When anatase-type TiO2 containing 1 oxygen vacancy and 1 Ti-site Be for every 16 formula units (lowest-energy config. found, stress σ = 0, s.g. P1) is calculated with r²SCAN+rVV10 (remark: not checked against measurements), the O-projected weight of the valence band edge is 0.97 and the fractional contribution of titanium to the conduction band edge is 0.97.

We ran r²SCAN+rVV10 on anatase-type TiO2 containing 1 oxygen vacancy and 1 Ti-site Sr for every 16 formula units (unstressed, most stable arrangement identified, Pm space group) (remark: not checked against measurements) and found that its O-projected weight of the valence band edge is 0.91, its Ti-projected weight of the valence band edge is 0.07 and its fractional contribution of titanium to the conduction band edge is 0.97.

We ran r²SCAN+rVV10 on perovskite SrSnO3 ((001) film at -1% biaxial strain, space group P21/m) (remark: not checked against measurements) and found that its O-projected weight of the valence band edge is 0.95, its fractional contribution of oxygen to the conduction band edge is 0.48 and its fractional contribution of tin to the conduction band edge is 0.47.

When the rock-salt polymorph of MgO (biaxially strained (111) film, ε = +1%, space group R-3m) is calculated with r²SCAN+rVV10 (remark: not checked against measurements), the O-projected weight of the valence band edge is 0.98, the fractional contribution of oxygen to the conduction band edge is 0.51 and the fractional contribution of magnesium to the conduction band edge is 0.49.

We ran r²SCAN+rVV10 on TiO2:N (rutile, 2 N_O and 1 V_O in 16 formula units) (most stable ordering identified (Cm), optimized at zero stress) (remark: not checked against measurements) and found that its O-projected weight of the valence band edge is 0.70, its N-projected weight of the valence band edge is 0.21, its Ti-projected weight of the valence band edge is 0.09, its fractional contribution of titanium to the conduction band edge is 0.95 and its fractional contribution of oxygen to the conduction band edge is 0.05.

We ran r²SCAN+rVV10 on Zr-substituted anatase TiO2 (1 Zr on Ti sites per 8 formula units) (P-42m, stress-free) (remark: not checked against measurements) and found that its O-projected weight of the valence band edge is 0.97 and its fractional contribution of titanium to the conduction band edge is 0.97.

When the anatase phase of TiO2 (biaxially strained (112) film, ε = +2%, space group C2/c) is calculated with r²SCAN+rVV10 (remark: not checked against measurements), the O-projected weight of the valence band edge is 0.98 and the fractional contribution of titanium to the conduction band edge is 0.98.

We ran r²SCAN+rVV10 on the perovskite modification of RbTaO3 (stress-free, space group Amm2) (remark: not checked against measurements; one mode may be slightly unstable) and found that its O-projected weight of the valence band edge is 0.99, its fractional contribution of tantalum to the conduction band edge is 0.92 and its fractional contribution of oxygen to the conduction band edge is 0.05.

When rutile TiO2 with 1 Zr for Ti in 8 formula units ((110) film clamped to the lattice of RuO2, space group P1) is calculated with r²SCAN+rVV10 (remark: not checked against measurements; functionals give different space groups; for one orientation of the dopants), the O-projected weight of the valence band edge is 1, the fractional contribution of titanium to the conduction band edge is 0.94 and the fractional contribution of oxygen to the conduction band edge is 0.05.

When perovskite SrTiO3 with 1 V_Ti + 2 V_O per 8 f.u. (lowest-energy config. found, stress σ = 0, s.g. P1) is calculated with r²SCAN+rVV10 (remark: not checked against measurements), the O-projected weight of the valence band edge is 0.93, the Ti-projected weight of the valence band edge is 0.06 and the fractional contribution of titanium to the conduction band edge is 0.94.

We ran r²SCAN+rVV10 on Sn-alloyed SrTiO3 perovskite with 6 Sn on the Ti sublattice per 8 formula units (stress-free P21 structure, one SQS configuration) (remark: not checked against measurements) and found that its O-projected weight of the valence band edge is 0.96, its fractional contribution of oxygen to the conduction band edge is 0.42, its fractional contribution of tin to the conduction band edge is 0.40 and its fractional contribution of titanium to the conduction band edge is 0.14.

We ran r²SCAN+rVV10 on the perovskite modification of SrZrO3 (biaxially strained (001) film, ε = -2%, space group P21/m) (remark: not checked against measurements) and found that its O-projected weight of the valence band edge is 0.95, its fractional contribution of zirconium to the conduction band edge is 0.84, its fractional contribution of strontium to the conduction band edge is 0.09 and its fractional contribution of oxygen to the conduction band edge is 0.07.

When rutile-type TiO2 with 1 Al on the Ti sublattice and 1 F on the O sublattice per 8-formula-unit cell (lowest-energy arrangement considered, -2% biaxial epitaxial strain, (001) film, space group Cm, No. 8) is calculated with r²SCAN+rVV10 (remark: not checked against measurements), the O-projected weight of the valence band edge is 0.98, the fractional contribution of titanium to the conduction band edge is 0.93 and the fractional contribution of oxygen to the conduction band edge is 0.06.

We ran r²SCAN+rVV10 on anatase TiO2 with 1 Be for Ti and 1 interstitial Be in 16 formula units (lowest arrangement found, stress-free, space group P1) (remark: not checked against measurements) and found that its O-projected weight of the valence band edge is 0.96, its fractional contribution of titanium to the conduction band edge is 0.95 and its fractional contribution of oxygen to the conduction band edge is 0.05.

We ran r²SCAN+rVV10 on rutile TiO2 with 1 Ti replaced by Hf in a supercell of 8 formula units (P1 phase, epitaxially strained in the (101) plane to match SnO2) (remark: not checked against measurements; for one orientation of the dopants) and found that its O-projected weight of the valence band edge is 0.96 and its fractional contribution of titanium to the conduction band edge is 0.96.

When Sn-alloyed SrTiO3 perovskite with 2 Sn on the Ti sublattice per 8 formula units (one quasi-random cell, stress-free, space group Cmc21) is calculated with r²SCAN+rVV10 (remark: not checked against measurements; its symmetry isn't settled), the O-projected weight of the valence band edge is 0.98, the fractional contribution of titanium to the conduction band edge is 0.93 and the fractional contribution of oxygen to the conduction band edge is 0.05.

We ran r²SCAN+rVV10 on perovskite BaTiO3 with 1 Al_Ti and 1 Ta_Ti substitutions in 8 formula units (most stable ordering identified (Cm), optimized at zero stress) (remark: not checked against measurements) and found that its O-projected weight of the valence band edge is 0.99, its fractional contribution of titanium to the conduction band edge is 0.78, its fractional contribution of tantalum to the conduction band edge is 0.14 and its fractional contribution of oxygen to the conduction band edge is 0.07.

We ran r²SCAN+rVV10 on the perovskite modification of KTaO3 ((001) film at +2% biaxial strain, space group Amm2) (remark: not checked against measurements) and found that its O-projected weight of the valence band edge is 1, its fractional contribution of tantalum to the conduction band edge is 0.91 and its fractional contribution of oxygen to the conduction band edge is 0.07.

We ran r²SCAN+rVV10 on Hf-substituted anatase TiO2 (1 Hf on Ti sites per 8 formula units) (biaxially strained (001) film, ε = 0%, space group P-42m) (remark: not checked against measurements) and found that its O-projected weight of the valence band edge is 0.97 and its fractional contribution of titanium to the conduction band edge is 0.97.

We ran r²SCAN+rVV10 on rutile-type TiO2 with 1 Ca on the Ti sublattice and 2 F on the O sublattice per 16-formula-unit cell (lowest-energy config. found, stress σ = 0, s.g. P1) (remark: not checked against measurements; the rutile cell can't hold a distortion that may lower it) and found that its O-projected weight of the valence band edge is 0.97 and its fractional contribution of titanium to the conduction band edge is 0.97.

We ran r²SCAN+rVV10 on Be-doped rock-salt MgO (1 Be replacing Mg in 16 formula units) ((001)-oriented film, in-plane lattice constants fixed to those of TiN, space group Cm (No. 8)) (remark: not checked against measurements) and found that its O-projected weight of the valence band edge is 0.98, its fractional contribution of oxygen to the conduction band edge is 0.50, its fractional contribution of magnesium to the conduction band edge is 0.43 and its fractional contribution of beryllium to the conduction band edge is 0.06.

When the perovskite modification of LaLuO3 (film orientation (001), biaxial strain 0%, space group Pnma (No. 62)) is calculated with r²SCAN+rVV10 (remark: not checked against measurements; 4f levels left out), the O-projected weight of the valence band edge is 0.87, the Lu-projected weight of the valence band edge is 0.07, the La-projected weight of the valence band edge is 0.05, the fractional contribution of lanthanum to the conduction band edge is 0.70 and the fractional contribution of lutetium to the conduction band edge is 0.27.

We ran r²SCAN+rVV10 on Ta-substituted anatase TiO2 with 4 of the Ti atoms replaced and 1 removed in every 12 formula units (lowest-energy config. found, stress σ = 0, s.g. P1) (remark: not checked against measurements) and found that its O-projected weight of the valence band edge is 0.96, its fractional contribution of titanium to the conduction band edge is 0.79, its fractional contribution of tantalum to the conduction band edge is 0.16 and its fractional contribution of oxygen to the conduction band edge is 0.06.

When TiO2 (rutile) ((001) film at 50% of the full misfit strain on RuO2, space group P42/mnm) is calculated with r²SCAN+rVV10 (remark: not checked against measurements), the O-projected weight of the valence band edge is 0.98 and the fractional contribution of titanium to the conduction band edge is 0.97.